Computed values

At the r2SCAN+U shifted to the HSE06 gap level, tetragonal F₄MnSr (I4₁/a) shows an onset of direct absorption at 1 per μm of 7.08 eV, a computed onset above band gap of 1.26 eV, an onset of direct absorption at 10 per μm of 8.67 eV, a direct absorption at 589 nm of 0.00 per μm and an efficiency of an ideal solar cell 0.5 μm thick by direct absorption of 0.0 %.
At the r2SCAN+U shifted to the HSE06 gap level, monoclinic Ca₂NiO₈Ta₂ (C2/c) shows an onset of direct absorption at 1 per μm of 5.28 eV, a computed onset above band gap of 0.49 eV, an onset of direct absorption at 10 per μm of 5.58 eV, a direct absorption at 589 nm of 0.00 per μm and an efficiency of an ideal solar cell 0.5 μm thick by direct absorption of 0.0 %.